AsBaCdMgP (Cmc2_1, orthorhombic) by HSE06 hybrid DFT => theoretical band gap 0.8 eV